We ran r²SCAN on Al1 Cu2 Pt1 Sc4 (No. 166) and found that its interband part of Im ε(ω) at a photon energy of 3 eV is 9.2 and its interband part of Im ε(ω) at a photon energy of 5 eV is 10.

We ran r²SCAN on Cr1 Ni1 Ta1 (No. 38) and found that its Bader partial charge averaged over Ta sites is 0.76 e, its Bader partial charge averaged over Cr sites is 0.04 e and its Bader partial charge averaged over Ni sites is -0.79 e.